Simulation summary

crystal; system; theory; remark; result
single interstitial Ni atom in a-La2O3; charge +2, mean over cells; r2SCAN meta-GGA; "not checked against measurements; a learned potential made the glass; may be too low, as a lower state was found"; ΔE‡ for 10 Å migration from the lowest-energy site 2.80 eV
Si2H6* + Br* → SiH3SiH2* + HBr* reaction on the tetragonal polymorph of MoSi2, (110) surface, Mo/Si-terminated; -; harmonic transition-state theory on r2SCAN+rVV10//rev-vdW-DF2; "the same calculation in rev-vdW-DF2 missed its lab check on barriers; an adsorbate has partly split"; "200 °C forward rate constant per site at unit coverages, log10(k/s⁻¹) 0.6; 300 °C forward rate constant per site at unit coverages, log10(k/s⁻¹) 2.7; 400 °C forward rate constant per site at unit coverages, log10(k/s⁻¹) 4.2; log10 of the reverse rate coefficient in s⁻¹ per surface site at 300 °C, for unit coverages of the reacting species 10.3"
reaction MoCp(CO)2(NO)* → Mo(CO)2(NO)* + (Cp)* on Mo(110) precovered with 9.1 NH per nm²; 1.75 nm² cell; harmonic transition-state theory on rev-vdW-DF2; "this method missed its lab check on clean surfaces' barriers; the layer has a lower arrangement that the search missed; the layer rearranges into a higher form than its reference, and a lower one may exist; a lower path may have been missed; DFT didn't follow the whole path; may be too fast, as any rise to the separated fragments isn't counted"; "log₁₀ of the forward rate constant kf (s⁻¹) at 200 °C -28.4; log₁₀ of the forward rate constant kf (s⁻¹) at 300 °C -20.7; log₁₀ of the forward rate constant kf (s⁻¹) at 400 °C -15.3; log10(sr) at 300 °C, with sr the reactive sticking coefficient without blocking by the layer 0.0"
N on O's site near the interface of SiO2 on the polar faces of Al0.25Ga0.75N; 2.2 Å into the amorphous SiO2 from interface 1, the metal face, (0001), of Al0.25Ga0.75N against SiO2, at a site bonded to 2 Si, Fermi level at the VBM of Al0.25Ga0.75N, against N2 molecules and O2 molecules; HISS; "one site in one model; includes a wider rearrangement of the stack; not checked against measurements"; "E^f (q = +2) 2.42 eV; E^f (q = -1) 7.30 eV; E^f (q = -2) 12.89 eV"
2H-tungsten diselenide; complex of an O atom occupying a Se lattice site and a Cl atom occupying a Se lattice site (O_Se–Cl_Se), 2H polytype, at the measured lattice, charge 0, Cs symmetry; RPBE; -; "mean O–W distance over 3 neighbors of the defect O atom in a 72-site cell with one k-point 2.071 Å; mean Cl–W distance over 2 neighbors of the defect Cl atom in a 72-site cell with one k-point 2.512 Å"
ZnSnO3 glass; reaction Sn-O + HF → Sn-F + H-O of one molecule with one Sn-O bond, at one 2.05 Å bond picked for a low transition state, with the attacked Sn bonded to 6 O, and the leaving O to 3 Sn at angles of 109° and 144° to the bond; r2SCAN+rVV10; "this method missed its lab check on reaction energies; a learned potential made the glass; other bonds change too; the search is unsure in glasses with a metal; the attacked bond doesn't fully break; the energy may include a settling of the glass"; product-state energy with the free molecule plus empty glass as the zero of energy (negative = more stable) -0.16 eV
non-crystalline In-Zn oxide of metal composition In:Zn = 1:2; "O atom (neighbours Zn at 1.99 Å (which has 3 O), Zn at 2.01 Å (4 O), In at 2.14 Å (5 O), In at 2.19 Å (6 O); 3.48 Å from the defect) at an O vacancy (charge +2; the missing O was bonded to 2 In and 1 Zn; nearest metals In at 2.1 Å, Zn at 2.2 Å, In at 2.3 Å, Zn at 2.6 Å and Zn at 3.2 Å), 1 eV broadening, energy scale calibrated to ZnO's measured peak"; r2SCAN with half a core hole; "not checked against measurements; a learned potential made the glass"; "O K-edge absorption cross section at the 1st of 3 peaks 1.03 Mb; cross section at the 2nd of 3 maxima in the O K-edge NEXAFS 0.86 Mb; O K-edge XANES peak cross-section (peak 3 of 3) 0.74 Mb"
2H-stacked WSe2 (P63/mmc) in which hafnium substitutes for 4.17% of the tungsten atoms (impurity density 6.7×10²⁰ cm⁻³); bulk layered crystal, periodic array of neutral dopants, at the undoped r2SCAN+rVV10 lattice, no spin-orbit coupling; r2SCAN on r2SCAN+rVV10 geometries; not checked against measurements; "doping-induced shift of the lowest sublevel of the split valence band edge -0.561 eV; spectral weight in the lowest-energy level arising from valence band edge splitting 12 %; ΔE on doping of the 2nd-lowest split VBM level 0.128 eV; second-lowest-sublevel spectral weight of the split valence band edge Ev 86 %"